La6RhCo2 (P-31m), Zr substituting for La, 1 in 18 by DFT (r2SCAN) -> near-Fermi-level density of states (DOS, window half-width ≈ 0.4 eV) 0.933 states/eV per atom
beta-ZrSi (Cmcm), Co substituting for Si, 1 in 12 by DFT (PBEsol) -> near-Fermi-level density of states (DOS, window half-width ≈ 0.4 eV) 0.475 states/eV per atom